Computed values

Crystal & Symmetry & Case & Method & Average outward displacement of the defect's nearest neighbors [Å] & Maximum atomic displacement in the host lattice [Å] \\
\hline
Ca2Ni3ZnSi4 & P-4m2 & neutral Si vacancy (site 2 of 3), 30-atom cell & r2SCAN meta-GGA & -0.027 & 0.110 \\
Nb$_{5}$Fe$_{4}$Si$_{4}$ & I4/m & neutral Fe$_\text{Nb}$ (12-fold site), calculated in a cell of 26 atoms & r2SCAN meta-GGA & -0.082 & 0.225 \\
Cs$_{2}$UO$_{2}$Cl$_{4}$ & C2/m & neutral V$_\text{Cs}$, calculated in a cell of 36 atoms & GGA-PBEsol & 0.085 & 0.400 \\
Ca2SiS4 & Ama2 & neutral Si-on-S antisite (5-fold site), 28-atom cell & HSE06 hybrid DFT & 0.167 & 0.291 \\
Pb$_{3}$Ti$_{2}$SnO$_{9}$ & Pmm2 & neutral V$_\text{O}$ (site 3 of 6), calculated in a cell of 30 atoms & r2SCAN meta-GGA & 0.316 & 0.407 \\
NbPd6Zn & P4/mmm & neutral Zn vacancy, 32-atom cell & r2SCAN meta-GGA & 0.007 & 0.058 \\
W$_{2}$TiMoTe$_{8}$ & P3m1 & neutral V$_\text{Te}$ (site 2 of 8), calculated in a cell of 36 atoms & r2SCAN+rVV10 & 0.469 & 1.735 \\
V2CSi & P63/mmc & neutral C-on-Si antisite, 32-atom cell & r2SCAN meta-GGA & -0.136 & 0.142 \\